Lithium incorporated on the aluminum sublattice in AlN (q = -1, S = 1/2, approximately C_3v symmetry) was studied in DD-PBE0 on HSE06 geometries, where its net spin on all the Al atoms equals 0.00 electrons, its net spin on all the Li atoms equals 0.02 electrons and its net spin on all the N atoms equals 0.98 electrons.